First-principles data

| Crystal | Symmetry | Theory | Theoretical least direct gap [eV] | Theoretical band gap with spin-orbit coupling [eV] |
|---|---|---|---|---|
| tetragonal NaAuF<sub>4</sub> | I4/mcm | HSE | 4.24 | 4.22 |